Simulation summary

r2SCAN run on O interstitial at SiO2/4H-SiC interfaces on the two polar faces, 5.0 Å from interface 2 on the amorphous SiO2 side, C face (000-1) of 4H-SiC, q = 0: 2 Si bonds, q = -2: 2 Si bonds (remark: one site in one model; includes a wider rearrangement of the stack; the defect moves or rebonds away from this site; not converged with the cell's size; its depth differs with its charge; the same calculation in HSE06 missed its lab check) finished: thermodynamic transition level ε(-1/-2) relative to the 4H-SiC valence band maximum = 1.74 eV